Simulation summary

| Crystal | Symmetry | Functional | Result |
|---|---|---|---|
| K₆Si₁₀O₂₃ | Amm2 | at 0 K, r2SCAN | largest clamped Pockels coefficient r 1.51 pm/V; clamped n³r in the best direction 5.34 pm/V; largest clamped n³r over the permittivity along the field 0.68 pm/V |
| MgZn₂S₃ | Cc | at 0 K, r2SCAN | largest clamped Pockels coefficient r 1.51 pm/V; largest clamped n³r over the permittivity along the field 2.05 pm/V; clamped n³r in the best direction 16.0 pm/V |
| Mg₂Ti₃O₈ | P31c | at 0 K, r2SCAN+rVV10 | largest clamped Pockels coefficient r 9.71 pm/V; largest clamped n³r 92.9 pm/V; clamped n³r over the permittivity along the field in the best direction 2.77 pm/V |
| Li2CdGeS4 | Pmn21 | at 0 K, r2SCAN+rVV10 | largest clamped Pockels coefficient r 1.97 pm/V; clamped n³r in the best direction 19.8 pm/V; largest clamped n³r over the permittivity along the field 2.59 pm/V |
| Ag₂SiO₃ | Cmc2₁ | at 0 K, r2SCAN | largest clamped Pockels coefficient r 5.60 pm/V; clamped n³r in the best direction 50.1 pm/V; largest clamped n³r over the permittivity along the field 2.96 pm/V |
| CdAs₂ | I4₁22 | at 0 K, r2SCAN+rVV10 | largest clamped Pockels coefficient r 0.41 pm/V; clamped n³r in the best direction 18.8 pm/V; largest clamped n³r over the permittivity along the field 1.09 pm/V |
| Ag₄(SeO₄)Te | P2₁3 | at 0 K, r2SCAN | largest clamped Pockels coefficient r 2.32 pm/V; clamped n³r over the permittivity along the field in the best direction 3.68 pm/V; largest clamped n³r 41.2 pm/V |
| ordered Cd₀.₅Zn₀.₅GeP₂ | I-4 | at 0 K, r2SCAN+rVV10 | largest clamped Pockels coefficient r 3.80 pm/V; clamped n³r in the best direction 133.6 pm/V; largest clamped n³r over the permittivity along the field 10.55 pm/V |
| MgCd₂Se₃ | Imm2 | at 0 K, r2SCAN | largest clamped Pockels coefficient r 3.66 pm/V; largest clamped n³r over the permittivity along the field 5.53 pm/V; clamped n³r in the best direction 48.0 pm/V |
| Nd₃AgGeSe₇ | P6₃ | at 0 K, r2SCAN | largest clamped Pockels coefficient r 0.67 pm/V; clamped n³r over the permittivity along the field in the best direction 0.99 pm/V; largest clamped n³r 15.9 pm/V |
| ScGaO₃ | P6₃cm | at 0 K, r2SCAN | largest clamped Pockels coefficient r 1.41 pm/V; largest clamped n³r over the permittivity along the field 0.76 pm/V; clamped n³r in the best direction 11.8 pm/V |
| AlSi₃C₃N | Pm | at 0 K, r2SCAN | largest clamped Pockels coefficient r 0.87 pm/V; largest clamped n³r over the permittivity along the field 1.22 pm/V; clamped n³r in the best direction 13.2 pm/V |
| Al₂CS | Pna2₁ | at 0 K, r2SCAN+rVV10 | largest clamped Pockels coefficient r 0.40 pm/V; largest clamped n³r 6.2 pm/V; clamped n³r over the permittivity along the field in the best direction 0.563 pm/V |
| SrSn₃S₄ | Pm | at 0 K, r2SCAN | largest clamped Pockels coefficient r 13.12 pm/V; largest clamped n³r over the permittivity along the field 9.87 pm/V; clamped n³r in the best direction 383.5 pm/V |
| Zn(N₃)₂ | P2₁/c | at 0 K, the Pockels tensor | largest clamped Pockels coefficient r 0.00 pm/V; clamped n³r over the permittivity along the field in the best direction 0.00 pm/V; largest clamped n³r 0.00 pm/V |
| zinc-blende CdTe | F-43m | at 0 K, r2SCAN+rVV10 | largest clamped Pockels coefficient r 6.51 pm/V; largest clamped n³r 133.4 pm/V; clamped n³r over the permittivity along the field in the best direction 12.75 pm/V |
| AsHS₂ | Pna2₁ | at 0 K, PBEsol | largest clamped Pockels coefficient r 30.79 pm/V; largest clamped n³r 945.1 pm/V; largest clamped n³r over the permittivity along the field 36.33 pm/V |
| Sr(SH)I | P6₃mc | at 0 K, r2SCAN+rVV10 | largest clamped Pockels coefficient r 4.10 pm/V; largest clamped n³r 24.9 pm/V; clamped n³r over the permittivity along the field in the best direction 3.64 pm/V |
| CsGa₃(SeO₃)₂F₆ | P6₃mc | at 0 K, r2SCAN+rVV10 | largest clamped Pockels coefficient r 1.16 pm/V; largest clamped n³r 4.9 pm/V; clamped n³r over the permittivity along the field in the best direction 0.80 pm/V |
| TmYO3 | C2 | at 0 K, r2SCAN | largest clamped Pockels coefficient r 0.18 pm/V; largest clamped n³r over the permittivity along the field 0.10 pm/V; clamped n³r in the best direction 1.3 pm/V |
| MgCd₂Te₃ | Cc | at 0 K, r2SCAN+rVV10 | largest clamped Pockels coefficient r 5.15 pm/V; largest clamped n³r 84.4 pm/V; clamped n³r over the permittivity along the field in the best direction 9.16 pm/V |
| Y₃CuSiSe₇ | P6₃ | at 0 K, r2SCAN | largest clamped Pockels coefficient r 0.93 pm/V; clamped n³r over the permittivity along the field in the best direction 1.24 pm/V; largest clamped n³r 21.5 pm/V |
| Y₃CuGeSe₇ | P6₃ | at 0 K, r2SCAN | largest clamped Pockels coefficient r 0.37 pm/V; clamped n³r over the permittivity along the field in the best direction 0.54 pm/V; largest clamped n³r 8.9 pm/V |
| Zn4TeSe3 | R3m | at 0 K, r2SCAN+rVV10 | largest clamped Pockels coefficient r 3.07 pm/V; largest clamped n³r 54.6 pm/V; clamped n³r over the permittivity along the field in the best direction 5.66 pm/V |